[DFT-LDA] IrCo₅Al₆ (Cmmm, #65): average DOS within approximately ±0.4 eV of the Fermi level = 0.453 states/eV per atom
[AM05] ScMnGe (Pnma, #62): average DOS within approximately ±0.4 eV of the Fermi level = 0.823 states/eV per atom, highest spin magnetic moment among all atomic sites = 2.355 μ_B